DFT results

* beryllium interstitial in amorphous ZrB$_2$, geometry-optimized from the largest cavities, site average: r²SCAN (remark: a learned potential made the glass) Be magmom at the transition state of the easiest hop 0 Bohr magnetons, nearest-neighbour distance of Be at the saddle point of the lowest-barrier hop 1.83 Å